Simulation summary

Task: estimate the GGA-PBEsol result for the (112̄0) surface plane of PbCdS₂ (space group R3̄m, no. 166) (4.0 Å film).
Answer: surface energy σ 0.3 J/m2

Task: estimate the r²SCAN result for the (001) surface of rutile SnO2 (space group P42/mnm) (4.8 Å film) (remark: doubtful: it includes the strain energy of another functional's geometry).
Answer: surface energy σ 2.4 J/m2

Task: estimate the GGA-PBEsol result for the (100) surface plane of CoNiGeSi (space group P2₁, no. 4) (13.7 Å film) (remark: doubtful: it includes the strain energy of another functional's geometry).
Answer: surface energy σ 1.5 J/m2

Q: What does PET-OMat-S+D3(BJ) (machine-learned potential) give for the (100) surface plane of Cd₂MgSe₃ (space group I4̄m2, no. 119) (6.4 Å film)?
A: The surface energy σ is 0.5 J/m2.